A sheet of Cr2ICl2Br3 was studied in HSE06 hybrid DFT, where its largest atomic spin magnetic moment equals 3.052 Bohr magnetons.